PET-MAD-S 1.6 (machine-learned potential) predicts that Sc6S2Se (space group C2/m) has an atomic volume of 20 Å3/atom.
HSEsol predicts that NiC4N2H8O4 (space group C2/m) has a calculated VBM–CBM gap of 3.4 eV.
HSE06 predicts that a substitutional Sb impurity at the Si site (Sb_Si) (4-fold site) in La2AuCu4Si3 (space group C222) (1 in every 9 substituted) has a density of states within about 0.4 eV of the Fermi energy of 0.326 states/eV per atom.
r2SCAN predicts that a substitutional Pt impurity (Pt_W) (12-fold site) in β-wolfram (1 in every 32 substituted) has a substitution energy E_sub of -0.5 eV.